r2SCAN+D4 gives BiScHfGeSe6 [Pmn2_1] a modulus of rigidity (G) of 17 GPa and an elastic modulus of 42 GPa.

r2SCAN+rVV10 predicts that HfMoCo2Si2 [Pmn21] has a modulus of rigidity (G) of 134 GPa and an elastic modulus of 336 GPa.

r2SCAN gives Mo5ReAsTe7 [P1] a modulus of rigidity (G) of 18 GPa and an elastic modulus of 46 GPa.

r2SCAN gives PrEr3S6 [P2_1/m] a modulus of rigidity (G) of 39 GPa and an elastic modulus of 100 GPa.

r2SCAN predicts that Cu11Mg2BeInSn5Te20 [I-4] has a modulus of rigidity (G) of 22 GPa and an elastic modulus of 56 GPa.

r2SCAN+rVV10 predicts that Ti2CuHg2 [I4/mmm] has a modulus of rigidity (G) of 37 GPa and an elastic modulus of 99 GPa.

r2SCAN predicts that LaCoAl [P4/nmm] has a modulus of rigidity (G) of 24 GPa and an elastic modulus of 64 GPa.

r2SCAN gives Mn3As4 [C2/m] a modulus of rigidity (G) of 36 GPa and an elastic modulus of 89 GPa.

r2SCAN gives Ag20Bi3RhF32 [I-42m] a modulus of rigidity (G) of 8 GPa and an elastic modulus of 23 GPa.

r2SCAN gives MgHfZr4N6 [R-3m] a modulus of rigidity (G) of 163 GPa and an elastic modulus of 397 GPa.

PBEsol gives La2Au [Pnma] a modulus of rigidity (G) of 14 GPa and an elastic modulus of 38 GPa.

r2SCAN+rVV10 gives holmium orthoarsenate (HoAsO4) [I4_1/amd] a modulus of rigidity (G) of 65 GPa and an elastic modulus of 170 GPa.

r2SCAN+rVV10 gives ZrMo2O8 [P-31c] a modulus of rigidity (G) of 18 GPa and an elastic modulus of 46 GPa.

PBEsol gives Ho2ScRu2Si3 [Cmcm] a modulus of rigidity (G) of 70 GPa and an elastic modulus of 176 GPa.

r2SCAN predicts that Ca3Y3Al2 [Im-3m] has a modulus of rigidity (G) of 30 GPa and an elastic modulus of 72 GPa.

r2SCAN+rVV10 gives Mg3WN4 [Pnma] a modulus of rigidity (G) of 54 GPa and an elastic modulus of 141 GPa.